Calculated properties

Formula, System, Theory, Remark, Mean size of the quadrupole coupling C_Q of ⁷¹Ga (over all) [MHz]
amorphous gallium zinc oxide with an atomic Ga:Zn ratio of 1:5, "12 Ga atoms, non-defective cell, melt-quench realization 5", r2SCAN with semicore states, such values missed their lab check; a learned potential made the glass, 15.0